First-principles data

1. BN (boron nitride) [P6_3/mmc], layered hexagonal structure, uniaxial tension along [10-10], other stresses relaxed: r2SCAN+rVV10 initial modulus of elasticity 884 GPa